Simulation summary

formula & case & method & remark & net energy change on reversing the polarization from down to up [J m⁻²] & voltage on the top electrode that equalizes the depths of the two ferroelectric wells, to first order [V] \\
\hline
shorted thin-film capacitor of wurtzite-structured AlN(0001) with Ti-terminated TiN(111) as top and bottom electrodes & 8 cation planes thick, rock-salt TiN strained to fit the film, abrupt single-domain model, with 1/3 N removed for each outermost cation at its top interface & r2SCAN+rVV10 & not checked against measurements & 0.12 & -0.04 \\